Formula, Case, Theory, Remark, s contribution to the local spin moment in the PAW sphere [electrons]
amorphous In-Ga-Zn oxide (In:Ga:Zn = 4:2:3), "H atom (neighbours Zn at 1.72 Å (which has 4 O), In at 2.38 Å (5 O); nearest O at 2.33 and 2.63 Å) with the most spin in its sphere at interstitial H (charge 0; as H on metal; nearest metals Zn at 1.7 Å, In at 2.4 Å, Zn at 3.0 Å, In at 3.2 Å and Zn at 3.2 Å)", r2SCAN, a learned potential made the glass; the structure isn't a minimum in HSE06; this form is never the stable one in HSE06, 0.221